Simulation summary

| Crystal | Symmetry | Method | Surface energy [J/m^2] |
|---|---|---|---|
| Pd2Y(100) surface | Fd-3m, #227 | r²SCAN | 1.32 |